## TiVO4 (P-421m), (100) surface, 9.1 Å film
vdW-DF-cx results
remark: doubtful
vacuum work function: 5.44 eV

## Cu₃Al (Pmmn, #59), (001) slab, 4.6 Å film
LDA results
vacuum work function: 4.98 eV

## Li₄SrN₂ (I4₁/amd, #141), (110) slab, 6.7 Å film
WC results
vacuum work function: 2.58 eV

## Cu₃Zn (R-3m, #166), (11-20) slab, 6.4 Å film
LDA results
vacuum work function: 4.71 eV

## PdSi (P213), (001) surface, 9.8 Å film
PBEsol results
vacuum work function: 4.67 eV

## Ta (Im-3m), (111) surface, 6.6 Å film
PBEsol results
vacuum work function: 3.86 eV
measured: work function 4 eV (bcc, single crystal, (111) face, thermionic emission)

## LaFeSi, (100) slab, about 8 Å thick (on the ordered crystal's own axes), with Ce for the outermost La
PBEsol results
vacuum work function: 3.55 eV

## CoSi2, (111) film, about 12 Å thick, with Ta for the outermost Si
PBE results
vacuum work function: 3.54 eV